First-principles data

r2SCAN+rVV10 predicts that methoxo(methyl)bis(methylcyclopentadienyl)hafnium adsorbed on a full inhibitor layer of aniline (bound by aniline → C6H6N* + ½ H2; 2.0 per nm²), less one molecule per cell, on clean (110) facet of W (1.48 nm² supercell) (remark: not checked against measurements) has a molecular adsorption energy (negative if bound) of -1.95 eV. r2SCAN+rVV10 predicts that a free-standing (110) film of 8 cation layers cut from polar orthorhombic (Pca21) ZrO2 (polar axis c, with 1 H2O taken up on each face per 37 Å² cell) (remark: this method missed its lab check) has a surface energy (mean of both faces, relative to the crystal and free H2O at 0 K) of 0.9 J/m² and an energy change from the bare film (per H2O taken up, negative if favorable) of -2.194 eV.